DFT results

YScSb in P4/nmm, No. 129 was studied in r2SCAN, where its bulk modulus equals 74 GPa. CrB-type VB was studied in r2SCAN (remark: doubtful: it includes the strain energy of another functional's geometry), where its formation energy equals -0.89 eV per atom. In experiments on VB (Cmcm), the formation enthalpy is -138.49 kJ/mol (298 K).